Task: estimate the DFT (r2SCAN) result for Cd-substituted InSb (F-43m, 3.12% Cd occupancy on the In site, 4.5×10²⁰ cm⁻³) (periodic impurity array (q = 0), undoped r2SCAN+rVV10 latt. params., w/o SOC) (remark: the same calculation in HSE06 missed its lab check).
Answer: blue shift of the absorption edge 0.405 eV, optical effective mass of holes m*_opt 0.377 mₑ and unscreened Drude plasma energy 1.28 eV

Task: estimate the LAK on r2SCAN geometries result for c-ZnS:Br (F-43m) with Br_S on 6.25% of S sites, 1.6×10²¹ cm⁻³ (non-SOC calculation, ordered array of neutral impurities, host at its undoped r2SCAN lattice constants) (remark: the same calculation in HSE06 missed its lab check).
Answer: Burstein–Moss shift ΔEBM (undoped host, rigid bands, same electron concentration) 1.226 eV, electron effective mass from the plasma frequency (undoped host, rigid bands, same n) 0.516 mₑ and unscreened plasma energy of the undoped host in the rigid-band approximation at the same electron concentration 2.07 eV